First-principles data

Ti5Nb2Mo4 (P-1)
functional: r²SCAN
mean Bader atomic volume of titanium: 13.2 Å3
mean Bader atomic volume of niobium: 19.0 Å3
mean Bader atomic volume of molybdenum: 19.5 Å3

tetragonal SrNi2V2O8 (I41cd)
functional: r2SCAN+U
largest sphere-integrated spin magnetisation: 1.68 μ_B
average spin splitting in the highest 1 eV of occupied states: 0.012 eV
average spin splitting in the lowest 1 eV of unoccupied states: 0.013 eV
altermagnetic stabilisation energy, min E_other − min E_AM: 0.0 meV per magnetic atom

orthorhombic Sc3CoCu2 (Cmmm)
functional: r²SCAN
magnitude of e²qQ/h at the Cu site: 3.32 MHz
Cu NQR frequency ν_NQR (highest line): 1.75 MHz

trigonal CaLaAu2Zn2 (P-3m1)
functional: r²SCAN
electronic density of states at the Fermi level N(E_F): 0.61 per eV per atom

tetragonal PdAg6Au (P4/mmm)
functional: r²SCAN
electronic density of states N(E_F) with SO coupling: 0.20 per eV per atom

tetragonal Y2ScPdO (P4/mmm)
functional: r²SCAN
unscreened Drude plasma energy: 3.65 eV
minimum unscreened ħω_p over polarizations: 3.00 eV
energy of the lowest-lying plasmon: 9.53 eV
solar absorptance of an opaque sample: 50 %
T_lum (film thickness 10 nm): 30 %
width of the hyperbolic frequency range: 0.00 eV

MgAu4Zn5 (C2/m)
functional: r²SCAN
ε′(633 nm): -21
ε″(633 nm): 20

hexagonal Ta2Ni3Ge (P63/mmc)
functional: r²SCAN
mean Bader atomic volume of tantalum: 14.6 Å3
mean Bader atomic volume of nickel: 12.0 Å3
mean Bader atomic volume of germanium: 14.1 Å3

Nb5W (Cmmm)
functional: r²SCAN
R(450 nm): 57 %
R(550 nm): 56 %
R(633 nm): 57 %
R(650 nm): 57 %

hexagonal close-packed Os
functional: r²SCAN
electron occupation of the 5d subshell per osmium atom: 6.8
occupied Os 5d band center relative to the Fermi level: -3.95 eV

triclinic C19H14F3N3 (P-1)
functional: r2SCAN+rVV10
density-of-states mass of conduction electrons: 6.2 m0
300 K effective density of conduction-band states N_C: 3.9e+20 cm^-3
E_CB2 − E_CB1: 0.22 eV
hole effective mass m_h*: 17 m0
density-of-states mass m_d* for holes: 9.4 m0
effective density of states in the valence band at 300 K: 7.3e+20 cm^-3

monoclinic BiWSbO6 (C2)
functional: HSE
calculated energy gap: 3.1 eV

rhombohedral NaBa3RuO6 (R-3c)
functional: r²SCAN
magnitude of e²qQ/h at the Ba site: 76.5 MHz
Ba NQR frequency ν_NQR (highest line): 41.4 MHz
EFG V_zz (Ru): -0.46 ×10²¹ V/m²
quadrupole asymmetry parameter for ruthenium: 0.00
magnitude of e²qQ/h at the Ru site: 5.16 MHz
Ru NQR frequency ν_NQR (highest line): 1.55 MHz

orthorhombic Sc4SiCBi (Cmcm)
functional: r²SCAN
electronic density of states N(E_F) with SO coupling: 0.70 per eV per atom

orthorhombic MgSb (Pnma)
functional: r2SCAN+rVV10
V/N: 28 Å³ per atom

ScMn10Si2 (Cmcm)
functional: r²SCAN
mean Bader effective charge Q_B of Sc: 1.56 e
mean Bader effective charge Q_B of Mn: 0.03 e
mean Bader effective charge Q_B of Si: -0.94 e

Sc2RuAu (P4/mmm)
functional: r²SCAN
magnitude of e²qQ/h at the Ru site: 86.4 MHz
Ru NQR frequency ν_NQR (highest line): 25.9 MHz

trigonal Sr3Mn2TaO9 (P-3m1)
functional: r2SCAN+U
density-of-states mass of conduction electrons: 2.8 m0
300 K effective density of conduction-band states N_C: 1.2e+20 cm^-3
separation between the lowest conduction band and the next one of the same spin: 0.15 eV
hole effective mass m_h*: 0.46 m0
density-of-states mass m_d* for holes: 1.3 m0
effective density of states in the valence band at 300 K: 3.8e+19 cm^-3

monoclinic K2NaHgF6 (P21/c)
functional: r²SCAN
effective mass of electrons: 9.10 m0

tetragonal Sr4Ru3O10 (I4/mmm)
functional: r²SCAN
magnetisation μ_0M: 0.32 T
spin polarization of the density of states at the Fermi level: -87 %

monoclinic InAl2Sb3 (Cc)
functional: r2SCAN+rVV10
EFG V_zz (In): 0.67 ×10²¹ V/m²
quadrupole asymmetry parameter for indium: 0.92
magnitude of e²qQ/h at the In site: 12.5 MHz
In NQR frequency ν_NQR (highest line): 1.93 MHz

monoclinic KIn3Cl6 (P21/c)
functional: r2SCAN+rVV10
mean Bader effective charge Q_B of K: 0.86 e
mean Bader effective charge Q_B of In: 1.12 e
mean Bader effective charge Q_B of Cl: -0.70 e

triclinic Cu4MgGa2Al2O4(AsO4)4 (P1)
functional: r2SCAN+U
electronic density of states at the Fermi level N(E_F): 0.30 per eV per atom

TaRuIrPt (Pmmm)
functional: r²SCAN
ε′(633 nm): 24
ε″(633 nm): 35

orthorhombic Ti3MoSn2 (Cmmm)
functional: r²SCAN
electron occupation of the 3d subshell per titanium atom: 2.9
occupied Ti 3d band center relative to the Fermi level: -1.73 eV
electron occupation of the 4d subshell per molybdenum atom: 5.5
occupied Mo 4d band center relative to the Fermi level: -1.96 eV
electron occupation of the 5s subshell per tin atom: 1.3
occupied Sn 5s band center relative to the Fermi level: -8.42 eV

tetragonal CrMnGa (I4mm)
functional: r²SCAN
largest sphere-integrated spin magnetisation: 3.50 μ_B

monoclinic CaBiS2Cl (C2/m)
functional: r²SCAN
r2SCAN band gap before spin-orbit correction: 2.39 eV

monoclinic La2Mn2Si2C (C2/m)
functional: r²SCAN
mean Bader atomic volume of lanthanum: 21.8 Å3
mean Bader atomic volume of manganese: 13.5 Å3
mean Bader atomic volume of silicon: 23.9 Å3
mean Bader atomic volume of carbon: 14.7 Å3

rhombohedral Na2FeReO6 (R-3)
functional: r2SCAN+U
Re–O nearest-neighbor distance: 1.87 Å
Fe–O nearest-neighbor distance: 2.00 Å
Na–O nearest-neighbor distance: 2.35 Å

rhombohedral ThPuO4 (R-3m)
functional: r²SCAN
effective density of states in the valence band at 300 K: 7.3e+20 cm^-3
energy separation to the next valence band of the same spin: 0.05 eV
E_VBM − E_VBM(opposite spin): 1.23 eV

orthorhombic Li2Nd2Si3 (Cmcm)
functional: r²SCAN
EFG V_zz (Li): -0.06 ×10²¹ V/m²
quadrupole asymmetry parameter for lithium: 0.15
magnitude of e²qQ/h at the Li site: 0.054 MHz
Li NQR frequency ν_NQR (highest line): 0.027 MHz

tetragonal La2Y4Sn3O2 (I4/mmm)
functional: r²SCAN
C11: 134 GPa
C12: 63.5 GPa
C13: 36.7 GPa
C33: 131 GPa
C44: 35.6 GPa
C66: 68.9 GPa